rhombohedral KNa2As (R3m) was studied in DFT-r2SCAN, where its E_f equals -0.48 eV atom⁻¹.
hexagonal Sc2AuZnSi2 (P-6m2) was studied in DFT-r2SCAN, where its E_f equals -0.64 eV atom⁻¹.
Within DFT-PBEsol, monoclinic TiRhAu (C2/c) is found to have an E_f of -0.56 eV atom⁻¹.
tetragonal NbSn2 (I4/mcm) was studied in DFT-HSE06, where its E_f equals -0.13 eV atom⁻¹.